Co on In's site in zinc-blende InAs (space group F-43m) (charge -1, 3 unpaired electrons) was studied in DFT (r2SCAN), where its off-center displacement of Co equals 0.01 Å.